Computed values

Within WC, MnFePdPt (Pmm2) (on the lattice of MnFePdNi) is found to have a density of states within about 0.2 eV of the Fermi level of 1.132 states/eV per atom, a mean Fermi velocity of 2.726 10⁵ m/s, a spin polarisation near the Fermi level of 4.68 % and a largest spin moment on one atom of 3.095 μB.
RuCoNiSi6 (P3m1) was studied in PBE, where its density of states within about 0.2 eV of the Fermi level equals 0.364 states/eV per atom.
Within rev-vdW-DF2, CoCuTe$_{3}$ (#12) (-1% isotropic strain within the (001) plane) is found to have a density of states within about 0.2 eV of the Fermi level of 0.776 states/eV per atom, a spin polarisation near the Fermi level of -20.09 %, a largest spin moment on one atom of 0.532 μB, an energy relative to the unstrained cell of 1.529 meV/atom and a mean in-plane stress, positive in tension of -1.224 GPa.
Hg$_{4}$P$_{4}$PbSi (#38) was studied in PBEsol (remark: doubtful), where its density of states within about 0.2 eV of the Fermi level equals 0.305 states/eV per atom.
SbScSe$_{2}$Te (#160) was studied in LDA (remark: doubtful), where its density of states within about 0.2 eV of the Fermi level equals 0.124 states/eV per atom.
Within PBEsol, Co$_{3}$Mn$_{5}$ (#139) is found to have a density of states within about 0.2 eV of the Fermi level of 1.566 states/eV per atom, a spin polarisation near the Fermi level of 3.05 % and a largest spin moment on one atom of 0.233 μB.
Within PBE, Bi$_{3}$InN$_{4}$ (#221) is found to have a density of states within about 0.2 eV of the Fermi level of 0.195 states/eV per atom.
rock-salt VC (Fm-3m) (+1.6% biaxial strain in the (001) plane, other dimensions held) was studied in LDA, where its density of states within about 0.2 eV of the Fermi level equals 0.580 states/eV per atom and its mean Fermi velocity equals 4.561 10⁵ m/s.
Within r2SCAN, HfMoN$_{2}$ (#164) (remark: doubtful) is found to have a density of states within about 0.2 eV of the Fermi level of 0.281 states/eV per atom.
NiAs-type titanium monosulfide (+1.5% isotropic strain within the (0001) plane) was studied in r2SCAN, where its density of states within about 0.2 eV of the Fermi level equals 0.727 states/eV per atom, its mean Fermi velocity equals 2.766 10⁵ m/s, its energy relative to the unstrained cell equals 4.846 meV/atom and its mean in-plane stress, positive in tension equals 3.104 GPa.
Within PBE, Al$_{2}$Pb (#139) is found to have a density of states within about 0.2 eV of the Fermi level of 0.482 states/eV per atom and a mean Fermi velocity of 11.07 10⁵ m/s.
RhCo3 (R-3m) was studied in r2SCAN, where its density of states within about 0.2 eV of the Fermi level equals 0.945 states/eV per atom, its mean Fermi velocity equals 3.668 10⁵ m/s, its spin polarisation near the Fermi level equals -67.57 % and its largest spin moment on one atom equals 2.013 μB.
Co3Cu2 (C2/m) was studied in PBEsol, where its density of states within about 0.2 eV of the Fermi level equals 1.032 states/eV per atom, its spin polarisation near the Fermi level equals -68.23 % and its largest spin moment on one atom equals 1.616 μB.
ordered Hf$_{0.8}$Zr$_{0.2}$N (#166) (+3% isotropic strain within the (010) plane) was studied in AM05, where its density of states within about 0.2 eV of the Fermi level equals 0.302 states/eV per atom, its energy relative to the unstrained cell equals 33.18 meV/atom and its mean in-plane stress, positive in tension equals 14.73 GPa.
ordered Sn$_{0.375}$Ge$_{0.375}$Si$_{0.25}$ (#156) (+1% isotropic strain within the (11$\bar{2}$0) plane) was studied in PBEsol, where its density of states within about 0.2 eV of the Fermi level equals 0.079 states/eV per atom, its energy relative to the unstrained cell equals 1.900 meV/atom and its mean in-plane stress, positive in tension equals 1.230 GPa.
CoAg3 (Cmmm) was studied in PBEsol, where its density of states within about 0.2 eV of the Fermi level equals 0.798 states/eV per atom, its mean Fermi velocity equals 4.024 10⁵ m/s, its spin polarisation near the Fermi level equals -62.75 % and its largest spin moment on one atom equals 1.771 μB.
Within PBEsol, O$_{6}$PbRu$_{2}$Sr (#38) is found to have a density of states within about 0.2 eV of the Fermi level of 0.593 states/eV per atom.
AlLa$_{2}$O$_{6}$Ru (#123) was studied in PBEsol, where its density of states within about 0.2 eV of the Fermi level equals 0.372 states/eV per atom and its largest spin moment on one atom equals 0.000 μB.
Within r2SCAN+rVV10, Fe$_{2}$Mn$_{2}$Ni$_{5}$Pt (#99) (under uniaxial strain of +1% in the [001] direction) is found to have a density of states within about 0.2 eV of the Fermi level of 0.749 states/eV per atom, a spin polarisation near the Fermi level of -61.30 % and a largest spin moment on one atom of 3.657 μB.
HfN$_{2}$V (#123) (-3.6% strain along the [100] axis, no transverse cell relaxation) was studied in LDA (remark: not the ground state), where its density of states within about 0.2 eV of the Fermi level equals 0.743 states/eV per atom, its mean Fermi velocity equals 4.322 10⁵ m/s and its largest spin moment on one atom equals 0.000 μB.
ordered Hg$_{0.5}$Zn$_{0.5}$Al$_{3}$ (#123) (+1.2% isotropic strain within the (110) plane) was studied in PBEsol, where its density of states within about 0.2 eV of the Fermi level equals 0.373 states/eV per atom and its mean in-plane stress, positive in tension equals 1.346 GPa.
nickel monosilicide (#216) was studied in PBEsol, where its density of states within about 0.2 eV of the Fermi level equals 0.473 states/eV per atom, its mean Fermi velocity equals 8.577 10⁵ m/s and its energy relative to the P213 structure equals 758.0 meV/atom.
Within r2SCAN, ordered Hf$_{0.6}$Zr$_{0.4}$C (#166) (shear strain of +3.6% between the [0001] and [1$\bar{1}$00] directions) is found to have a density of states within about 0.2 eV of the Fermi level of 0.122 states/eV per atom.
Within PBE, CuTa (#129) is found to have a density of states within about 0.2 eV of the Fermi level of 0.939 states/eV per atom, a mean Fermi velocity of 3.192 10⁵ m/s and an energy relative to the CuPt type structure of -120.8 meV/atom.